KBa12Sr3Ir8Ta8O48 (F-43m, no. 216); DFT (r2SCAN); shear modulus: 93 GPa; Young's modulus: 240 GPa
GeS2 (Fdd2, no. 43); hybrid DFT (HSE06); energy of formation: -0.40 eV/atom; vs experiment: GeS2 (phase not stated): formation enthalpy -125.4 kJ/mol (298 K)
CaBi2Te4 (R-3m); r2SCAN+rVV10; volume: 34.4 Å³/atom
Zn2Al2S5 (P21); DFT (r2SCAN); volume: 20.8 Å³/atom
Sc3Zr2Bi3 (P6_3/mcm, no. 193), (10-10) surface plane; DFT (r2SCAN) (remark: on the Sc side of (10−10), C next to Zr, H to Sc and Zr); barrier to splitting gaseous CH4 in r2SCAN: 0.30 eV; barrier to splitting adsorbed CH4 in r2SCAN: 0.44 eV; transition-state energy for splitting CH4 in r2SCAN: 0.30 eV; energy of CH4's fragments side by side in r2SCAN: -0.57 eV
Dy3CdO2(BH4)2Br4F (P3, no. 143), U: 5, valence: 3; r2SCAN+U, with Dy³⁺ and U = 5 eV; band gap with the 4f electrons by r2SCAN+U: 3.15 eV
K3Er2RhS6 (C2/m); DFT (r2SCAN); density: 4.40 g/cm³; energy above competing phases: 77 meV/atom
KBiTiO4 (P2_1/c, no. 14); r2SCAN+rVV10; energy of formation: -2.41 eV/atom
ZrCuH (P4/nmm), (001) surface; RPBE; adsorption energy of H by RPBE: -0.74 eV; adsorption energy of N by RPBE: -2.80 eV; adsorption energy of H less that of N by RPBE: 2.05 eV
Ca4PrTb3Al4Te16 (P-1, no. 2); hybrid DFT (HSE06) (remark: 4f levels left out); theoretical band gap: 2.05 eV
Ni3IrAs4Se4 (P1, no. 1); DFT (r2SCAN) (remark: the magnetic order is undecided); net moment: 0.00 μB/atom
Cs3Hf6Zr4C5O10 (Cmcm, no. 63); DFT (r2SCAN); bulk modulus: 104 GPa
SrCa(O2)(OH)2 (P-1); DFT (r2SCAN); density: 3.21 g/cm³; cohesive energy: 4.51 eV/atom
defect chalcopyrite MnGa2Se4; r2SCAN+rVV10; density: 4.91 g/cm³; energy above competing phases: -10 meV/atom; cohesive energy: 3.68 eV/atom
Mn3Co4Ge6 (Cmm2), (111) surface; RPBE; surface energy: 1.18 J/m2
BaTa10C9 (P4/mmm); DFT (r2SCAN); bulk modulus: 149 GPa
ZnSn3O7 (P6_3, no. 173); DFT (r2SCAN); bulk modulus: 175 GPa
Al3VO6 (R-3, no. 148); DFT (r2SCAN) (remark: the magnetic order is undecided); net moment: 0.00 μB/atom
Cs2GaAlTe4 (I-42m, no. 121); r2SCAN+rVV10; energy of formation: -0.92 eV/atom
Li2MgGeTe4 (I-42m, no. 121); r2SCAN+rVV10; volume: 30.4 Å³/atom
La2YO4 (R-3m, no. 166); DFT (r2SCAN); net moment: 0.00 μB/atom
CsNi4Rh4Zn2As4 (P4/mmm, no. 123); r2SCAN+rVV10; shear modulus: 42 GPa; Young's modulus: 110 GPa
TiNi6Pt4ZnAl8 (P4/mmm, no. 123); DFT (r2SCAN); bulk modulus: 190 GPa
SrPb2SbAs (R3m, no. 160); hybrid DFT (HSE06); theoretical least direct gap: 0.58 eV